Computed values

crystal, symmetry, theory, remark, energy of formation [eV per atom]
trigonal TaW3S5Te3, "P3m1, no. 156", r2SCAN meta-GGA, doubtful: it includes the strain energy of another functional's geometry, -0.61
cubic VCoGe, "P-43m, no. 215", r2SCAN meta-GGA, -, -0.09
orthorhombic PbAl2ZrO6, "Amm2, no. 38", WC, doubtful: it includes the strain energy of another functional's geometry, -2.72
tetragonal SrSc2InGe, "I4mm, no. 107", r2SCAN meta-GGA, -, -0.53